| Formula | Space group | Case | Theory | Result |
|---|---|---|---|---|
| La3MgNi8 | R3m | - | r2SCAN | ħω_p,a 2.3 eV; Drude plasma energy ħω_p in the c direction 1.5 eV |
| BaGeO3 | P212121 | - | r2SCAN | conduction band edge slope dE_c/dT at room temperature with fixed lattice parameters -0.52 meV/K; zero-point shift ΔE_CBM excluding lattice expansion -198 meV; conduction band edge shift at room temperature (fixed lattice) -296 meV |
| Mg2TaN3 | C2/m | electrons | r²SCAN + SOC | thermopower at room temperature for a doping level of 1e+18 cm⁻³ -406 μV K⁻¹; thermopower at room temperature for a doping level of 1e+19 cm⁻³ -215 μV K⁻¹; thermopower at room temperature for a doping level of 1e+20 cm⁻³ -72 μV K⁻¹; thermopower at room temperature for a doping level of 1e+21 cm⁻³ -45 μV K⁻¹ |
| teepleite (Na2[B(OH)4]Cl) | - | - | r2SCAN | frequency of the highest polar LO mode 3707 cm⁻¹ |